DFT results

compound, symmetry, method, result
Ga8LaCa3, P6/mmm, r2SCAN, mass per unit volume 4.88 g/cm3; ΔE vs. competing phases 14 meV/atom; atomisation energy per atom 3.38 eV atom⁻¹; N(EF) 0.35 per eV per atom
TiNaCsO3, I4mm, r2SCAN, mass per unit volume 4.60 g/cm3; atomisation energy per atom 5.00 eV atom⁻¹